Simulation summary

formula	space group	system	method	result
MoNbSe4	No. 12	two-dimensional crystal, 3 layers	r2SCAN+D3(BJ)	average nearest-neighbor distance ⟨dNN⟩ 2.545 angstrom; vertical height h between the lowest and highest atoms 16.21 angstrom; mean interlayer spacing ⟨d⟩ 6.419 angstrom
ordered GaTe0.5S0.5	No. 164	two-dimensional crystal, 2 layers	HSE06+D3	average nearest-neighbor distance ⟨dNN⟩ 2.468 angstrom; vertical height h between the lowest and highest atoms 13.22 angstrom; mean interlayer spacing ⟨d⟩ 8.659 angstrom
V2Ca2O7 (110)	No. 12	11.2 Å film	HSE	average nearest-neighbor distance ⟨dNN⟩ 1.796 angstrom; separation of the film's two opposite outermost atomic planes 10.13 angstrom; separation of the closest pair of atoms 1.660 angstrom
CoNbHfSi2 (010)	No. 12	7.6 Å film	r²SCAN	average nearest-neighbor distance ⟨dNN⟩ 2.385 angstrom; separation of the film's two opposite outermost atomic planes 6.186 angstrom; separation of the closest pair of atoms 2.150 angstrom
AgPd5 (110)	No. 123	11.7 Å film	r²SCAN	average nearest-neighbor distance ⟨dNN⟩ 2.744 angstrom; separation of the film's two opposite outermost atomic planes 10.03 angstrom; separation of the closest pair of atoms 2.720 angstrom
Pd5Pt (100)	No. 12	4.5 Å film	r²SCAN	average nearest-neighbor distance ⟨dNN⟩ 2.725 angstrom; separation of the film's two opposite outermost atomic planes 2.403 angstrom; separation of the closest pair of atoms 2.718 angstrom
SrPd4Bi2	-	(001) film, about 11 Å thick (on the ordered crystal's own axes), with Sn for the outermost Bi	GGA-PBEsol	average nearest-neighbor distance ⟨dNN⟩ 2.774 angstrom; vertical height h between the lowest and highest atoms 8.894 angstrom; nearest-neighbor distance between a substituted site and the rest of the film 2.641 angstrom
Sn3Ni2 (0001)	No. 194	6.2 Å film	r²SCAN	average nearest-neighbor distance ⟨dNN⟩ 2.527 angstrom; separation of the film's two opposite outermost atomic planes 4.194 angstrom; separation of the closest pair of atoms 2.408 angstrom